Ga₅NAs₄ in #44, (100)-oriented surface, film thickness 7.7 Å by HISS (remark: doubtful: this k-mesh is coarse for a metal) => VBM depth below vacuum 5.97 eV
TaSe2 in Cmce, sheet, 1 layer by HSE06+D3(BJ) => near-Fermi-level density of states (DOS, window half-width ≈ 0.2 eV) 0.686 states/eV per atom
Fe3Co3Pt2 in Fmmm by PBEsol => average volume per atom 12.0 A^3/atom
alpha-CTa₂ in #164, neutral interstitial B, tantalum-rich, 27 atoms/cell by r2SCAN => formation enthalpy 0.09 eV
Cu4Sn3Bi in Pmm2, Cd substituting for Bi, 1 in 4 by HSE06 => ΔE_sub -0.13 eV
Mg2Hf2Zr in I4/mmm, neutral Zr vacancy, 25-atom cell by HSE06 => near-Fermi-level density of states (DOS, window half-width ≈ 0.4 eV) 0.670 states/eV per atom
Ag₂K₂Rb₂AsP in #6 by HSE06 => calculated energy band gap 1.82 eV
Cs2PdSe2 in Immm by r2SCAN => average volume per atom 32.7 A^3/atom
SnAg₂BaTeS₂Se in #1 by PBEsol => hole effective mass (harmonic mean over directions) 0.435 m_0
Al2GeS in I-42d, (110) surface, 9.9 Å film by WC => VBM depth below vacuum 5.00 eV
AlGa₂B₂As₅ in #160, Cd substitutional on Ga (site 2 of 2), substitution level 1/6 by HSE06 => ΔE_sub 1.65 eV
BiCs₂F₆ in #164 by PBEsol (remark: without LO-TO splitting) => highest phonon wavenumber at q = 0 (without LO–TO splitting) 457 cm⁻¹
Sb₂S₃ in #11, 2D form, 1L nanosheet by LDA => VBM depth below vacuum 5.21 eV
In2GaAs2Sb in I-4m2, Hf substituting for In, 1 in 10 by r2SCAN => ΔE_sub 0.78 eV
Cu₂TeCl₆, 2D form by GAM => VBM depth below vacuum 6.04 eV
WPd4, (001) film, about 8 Å thick by MGGAC => WF 4.90 eV
PtVNb₁₄ in #123, neutral Nb monovacancy (site 3 of 5), 32-atom cell, μ_i = μ_i(pure element) by HSE06 (remark: doubtful: it includes the strain energy of another functional's geometry) => formation enthalpy 2.04 eV
MoWTi₂Te₈ in #25, neutral Te monovacancy (next to 1 Mo and 2 Ti), cell size N_atoms = 24 by r2SCAN+rVV10 => near-Fermi-level density of states (DOS, window half-width ≈ 0.4 eV) 0.503 states/eV per atom
Ru2IrSi3 in P4/mmm by LDA => near-Fermi-level density of states (DOS, window half-width ≈ 0.2 eV) 0.514 states/eV per atom
TiNbCSn in #187 by BEEF-vdW => near-Fermi-level density of states (DOS, window half-width ≈ 0.4 eV) 0.563 states/eV per atom
Al₂NiPtTi₂ in #187, (112̄0)-oriented surface, film thickness 4.3 Å by PBEsol => WF 4.75 eV
K2IrBr6 in C2/m, (001) surface, 17.8 Å film by PBEsol => surface energy σ 0.08 J m-2
Ta3Cu in Pm-3n, Nb substituting for Ta, 1 in 24 by r2SCAN+SOC => near-Fermi-level density of states (DOS, window half-width ≈ 0.4 eV) 1.089 states/eV per atom
AlGa₂Ta₈GeC₄ in #44 by r2SCAN => ΔE_f -0.57 eV atom⁻¹